When the CdHgZnSe3(010) surface (space group Cm, #8) (4.2 Å film) is calculated with GGA-PBEsol, the calculated energy gap is 1.70 eV.
We ran GGA-PBEsol on Sr9YAg4Zn2 (space group Cm) (middle pair) (remark: doubtful: the cell, or its vacuum, may be too small for this result) and found that its pair interaction energy E_int (negative values indicate attraction) is 0.077 eV.
We ran HSE on the point defect Ti(Al) in CaTi2O4-type magnesium aluminate (1 in 12) and found that its length of lattice vector a is 2.789 angstrom, its unit cell dimension b is 9.206 angstrom, its unit-cell edge length c is 9.406 angstrom, its mean dopant-site bond length (CN = 6) is 2.018 angstrom and its change in average atomic volume is 1.647 %.
When Pb8Se3S3Te2 (space group F222) is calculated with HSE (remark: doubtful: the cell and its end members may not have kept one structure), the alloy formation enthalpy from the Fmmm parent compounds Pb4Se3Te and Pb4S3Te is 12.02 meV per atom.
We ran MVS on a neutral Cu vacancy in TiRhCuAl (space group F-43m) (32-atom cell) and found that its DOS near EF (about ±0.4 eV) is 0.705 states/eV per atom.
We ran LDA on the (101) surface of Zr4RuRh (space group P4/mmm) (15.6 Å film) and found that its DOS near EF (about ±0.2 eV) is 0.883 states/eV per atom.
When the point defect Mg(Ag)^{0} in Mg2Au2Ag (space group P4/mbm, #127) (30-atom cell) is calculated with GGA-PBEsol, the DOS near EF (about ±0.4 eV) is 0.293 states/eV per atom.
When the Rh2Co4Pt(11-20) surface (space group R3m, #160) (6.5 Å film) is calculated with GGA-PBEsol, the surface energy σ is 2.53 J m⁻².